Calculated properties

GGA-PBE run on indium(II) sulfide, 2D slab, +0.8% uniaxial strain in its plane, at right angles to a shortest lattice vector (remark: doubtful) finished: mh* (harmonic average over directions) = 3.748 m_e
PBE+D3(BJ) run on trigonal Mo2Se3Te (P-3m1) (remark: doubtful: the gap is so narrow that the bands may be inverted) finished: mh* (harmonic average over directions) = 1.534 m_e
GGA-PBE run on tetragonal La2BiF2Cl (P4mm) (remark: doubtful: the gap is so narrow that the bands may be inverted) finished: mh* (harmonic average over directions) = 0.229 m_e
GGA-PBEsol run on HfZrN2Br2, 2D slab, +6% uniaxial strain in its plane, at right angles to a shortest lattice vector finished: mh* (harmonic average over directions) = 1.493 m_e, strain-induced change in total energy = 26.55 meV atom⁻¹, 2D uniaxial stress σ (positive in tension) = 7.476 N/m
GGA-PBE run on tetragonal zirconium(IV) oxide (P42/nmc), at 2.5 GPa (remark: doubtful) finished: mh* (harmonic average over directions) = 1.490 m_e
GGA-PBE run on InAl2BN4 (Pm), on the lattice of GaAl2BN4 finished: mh* (harmonic average over directions) = 0.911 m_e
LDA run on tetragonal Hf3ZrO8 (P-4m2), -2.4% biaxial strain in the (001) plane finished: mh* (harmonic average over directions) = 1.041 m_e, strain-induced change in total energy = 25.24 meV atom⁻¹, direction-averaged in-plane stress σip (positive for tension) = -16.41 GPa
GGA-PBEsol run on monoclinic Ga7AlP3As5 (Pm), -1% biaxial strain in the (001) plane finished: mh* (harmonic average over directions) = 0.155 m_e, strain-induced change in total energy = 2.556 meV atom⁻¹, direction-averaged in-plane stress σip (positive for tension) = -1.795 GPa
GGA-PBE run on rhombohedral Y2Al2BN5 (R3m) finished: mh* (harmonic average over directions) = 5.046 m_e
GGA-PBEsol run on monoclinic In2GaAlO6 (Cm), +6.75% shear strain between [100] and [010] finished: mh* (harmonic average over directions) = 2.696 m_e, strain-induced change in total energy = 7.866 meV atom⁻¹, σ_shear = 3.346 GPa
GGA-PBEsol run on orthorhombic GeSiO4 (Cmmm), -0.8% uniaxial strain along [100] finished: mh* (harmonic average over directions) = 1.253 m_e, strain-induced change in total energy = 0.980 meV atom⁻¹, axial stress under uniaxial loading (tensile positive) = -4.058 GPa
GGA-PBEsol run on orthorhombic Sr2LaNbO6 (Pmm2), +3% biaxial strain in the (001) plane (remark: doubtful) finished: mh* (harmonic average over directions) = 1.759 m_e
GFN1-xTB (tight binding) run on trigonal SiGe (P-3m1), -3% uniaxial strain along [0001] (remark: doubtful: the gap is so narrow that the bands may be inverted) finished: mh* (harmonic average over directions) = 0.251 m_e
GGA-PBEsol run on monoclinic Tl3AsSe2S (Cm), -0.8% uniaxial strain along [001] finished: mh* (harmonic average over directions) = 0.434 m_e
SCAN run on orthorhombic TiGeO4 (Pnc2), on the lattice of SnGeO4 (remark: doubtful) finished: mh* (harmonic average over directions) = 2.036 m_e
GLLB-SC run on tetragonal lithium zinc orthophosphate (I-4), +2% uniaxial strain along [001] finished: mh* (harmonic average over directions) = 2.469 m_e
LDA+U run on ZnSnBr6, 2D slab finished: mh* (harmonic average over directions) = 0.695 m_e
GGA-PBE run on tetragonal ScInAl2N4 (P4/mmm) (remark: doubtful) finished: mh* (harmonic average over directions) = 0.473 m_e
r²SCAN run on CdZn2Se3 (P3m1), +1% uniaxial strain along [11-20] finished: mh* (harmonic average over directions) = 0.365 m_e, strain-induced change in total energy = 0.465 meV atom⁻¹, axial stress under uniaxial loading (tensile positive) = 0.605 GPa
r²SCAN run on Sr2HfTiO6 (Amm2) (remark: doubtful) finished: mh* (harmonic average over directions) = 1.359 m_e
GGA-PBE run on orthorhombic ScPb2TaO6 (Amm2) finished: mh* (harmonic average over directions) = 0.599 m_e
LDA run on Ge2NF (Pmn21) finished: mh* (harmonic average over directions) = 0.608 m_e
SCAN run on orthorhombic Hf3TiO8 (Cmmm) (remark: doubtful) finished: mh* (harmonic average over directions) = 0.691 m_e
GGA-PBE run on monoclinic Zr3SiGe2O12 (P2) (remark: doubtful) finished: mh* (harmonic average over directions) = 3.258 m_e